Computed values

Sb2F13 (space group P-1); r2SCAN+rVV10; resistivity times mean free path along worst axis: 415 ×10⁻¹⁶ Ω m²; spin polarisation of current: -100 %
Ti3Mn5P4 (space group Pm); r2SCAN meta-GGA; resistivity times mean free path along worst axis: 32.7 ×10⁻¹⁶ Ω m²; spin polarisation of current: -22 %
MnCoP6 (space group C2/m); r2SCAN meta-GGA; resistivity times mean free path along worst axis: 46.4 ×10⁻¹⁶ Ω m²; spin polarisation of current: -64 %
NbW2Mo3 (space group Imma); r2SCAN meta-GGA; resistivity times mean free path along worst axis: 9.06 ×10⁻¹⁶ Ω m²
CrAu5 (space group Cm); r2SCAN meta-GGA; resistivity times mean free path along worst axis: 15.7 ×10⁻¹⁶ Ω m²
RhCu4Zn5 (space group P4/mmm); r2SCAN meta-GGA; resistivity times mean free path along worst axis: 15.7 ×10⁻¹⁶ Ω m²
ZrTaC2 (space group R-3m); r2SCAN meta-GGA; resistivity times mean free path along worst axis: 11.1 ×10⁻¹⁶ Ω m²
TiNiB (space group Cmcm); r2SCAN meta-GGA; resistivity times mean free path along worst axis: 48.1 ×10⁻¹⁶ Ω m²
Zr5Si2Sb (space group I4/mcm); r2SCAN meta-GGA; resistivity times mean free path along worst axis: 24.7 ×10⁻¹⁶ Ω m²
KNiAs (space group C2/m); r2SCAN+rVV10; resistivity times mean free path along worst axis: 55.0 ×10⁻¹⁶ Ω m²
NiMnTe6 (space group R-3); r2SCAN meta-GGA; resistivity times mean free path along worst axis: 27.2 ×10⁻¹⁶ Ω m²
CoAgSn4 (space group C2/c); r2SCAN meta-GGA; resistivity times mean free path along worst axis: 28.1 ×10⁻¹⁶ Ω m²; spin polarisation of current: 27 %
Mg16Al12Sn (space group Cm); r2SCAN meta-GGA; resistivity times mean free path along worst axis: 23.0 ×10⁻¹⁶ Ω m²
Ba4PtAg2 (space group C2/m); r2SCAN meta-GGA; resistivity times mean free path along worst axis: 51.1 ×10⁻¹⁶ Ω m²
V3WFe2 (space group P4/mmm); r2SCAN meta-GGA; resistivity times mean free path along worst axis: 8.89 ×10⁻¹⁶ Ω m²; spin polarisation of current: -9 %
Zr2CoP (space group P2_1/m); r2SCAN meta-GGA; resistivity times mean free path along worst axis: 29.1 ×10⁻¹⁶ Ω m²